r2SCAN+rVV10//rev-vdW-DF2 run on the reaction Mo(CH2CHCH2)(CO)2* → Mo(CH2CHCH2)(CO)* + CO* on Mo(110) (remark: the same calculation in rev-vdW-DF2 missed its lab check) finished: activation barrier from the adsorbed reactant = 0.39 eV
optB88-vdW//rev-vdW-DF2 run on elementary step RuCl₂(CO)* + * → RuCl₂* + CO* on Al-terminated RuAl(100) (remark: the same calculation in rev-vdW-DF2 missed its lab check; the saddle has no imaginary mode on a rigid slab) finished: activation barrier from the adsorbed reactant = 2.04 eV
optB88-vdW//rev-vdW-DF2 run on reaction Ru(acac)(CO)2* → Ru(acac)(CO)* + CO* on Ru(10-11), acac: acetylacetonate (remark: the same calculation in rev-vdW-DF2 missed its lab check; only an estimate, as no saddle converged) finished: activation barrier from the adsorbed reactant = 0.06 eV
r2SCAN+rVV10//rev-vdW-DF2 run on CH₃C(O)CHC(CH₂)O* dissociation to CH₃CCHC(CH₂)O* + O* on the CoAl(110) surface exposing both Al and Co (remark: the same calculation in rev-vdW-DF2 missed its lab check; the program warned about an electronic state; the slab's lower magnetic state isn't used) finished: activation barrier from the adsorbed reactant = 0.78 eV
rev-vdW-DF2 run on elementary step CC(CF₃)O* + * → CF₃CO* + C* on Rh(211) (remark: this method missed its lab check) finished: activation barrier from the adsorbed reactant = 1.12 eV
rev-vdW-DF2 run on surface decomposition of CH₂N* to CH₂* + N* on the Si termination of NiSi₂(111) (remark: this method missed its lab check) finished: activation barrier from the adsorbed reactant = 1.70 eV
rev-vdW-DF2 run on NH₂_ad → NH_ad + H_ad on Al-terminated γ-TiAl (110) (remark: this method missed its lab check) finished: activation barrier from the adsorbed reactant = 0.92 eV
RPBE//rev-vdW-DF2 run on TiI₂(a) → TiI(a) + I(a) step on the C49-TiSi₂(021) slab terminated by Si (bulk cell with a < c < b) finished: activation barrier from the adsorbed reactant = 0.45 eV
optB88-vdW//rev-vdW-DF2 run on the reaction HCl* → Cl* + H* on Si-terminated tetragonal MoSi2(112) precovered with 8.1 Cl per nm², 1.24 nm² cell (remark: the same calculation in rev-vdW-DF2 missed its lab check on clean surfaces' barriers; the surface itself rearranges; the layer rearranges into a lower form than its reference; the layer has a lower arrangement that the search missed; counts from the reactant's rearranged layer; the top may be too high, as its layer is in a higher form than the reactant's; may include a further rebuilding of the surface) finished: activation barrier from the adsorbed reactant = 1.03 eV
rev-vdW-DF2 run on breakup of an adsorbed I2 molecule into 2 surface-bound iodine atoms on the Si-terminated (112) face of WSi₂ in its tetragonal structure (remark: this method missed its lab check; the saddle is mainly another motion than the bond's breaking) finished: activation barrier from the adsorbed reactant = 0.04 eV, energy of the transition state relative to the gas-phase reactant = -1.21 eV
optB88-vdW//rev-vdW-DF2 run on breakdown of Ir(C₂H₄)F₅ already adsorbed on iridium (111) into IrF₅* and C₂H₄* (remark: the same calculation in rev-vdW-DF2 missed its lab check; only an estimate, as no saddle converged) finished: activation barrier from the adsorbed reactant = 1.95 eV
r2SCAN+rVV10//rev-vdW-DF2 run on the reaction C2H6* → C2H5* + H* on Al/Ni-terminated NiAl(110) (remark: the same calculation in rev-vdW-DF2 missed its lab check) finished: activation barrier from the adsorbed reactant = 1.24 eV, energy of the transition state relative to the gas-phase reactant = 1.03 eV